Calculated properties

Compound & Space group & Method & Result \\
\hline
Ga2Pd2Sm & No. 139 & r²SCAN & superconducting gap without 4f moments 0.21 meV; gap spread without 4f moments 46 %; London penetration depth without 4f moments 45 nm; coherence length without 4f moments 370 nm; Sommerfeld coefficient with phonon enhancement 12 mJ/(K² mol of formula units); states of both spins at Fermi level 0.64 per eV per atom \\
Tl4CdI6 & P4/mnc & r2SCAN+rVV10 & rms displacement at 298 K (Tl, c) 0.209 Å; rms displacement at 298 K (Tl, perpendicular to c) 0.185 Å; rms displacement at 298 K (Cd, c) 0.132 Å; rms displacement at 298 K (Cd, perpendicular to c) 0.186 Å; rms displacement at 298 K (I, c) 0.144 Å; rms displacement at 298 K (I, perpendicular to c) 0.148 Å \\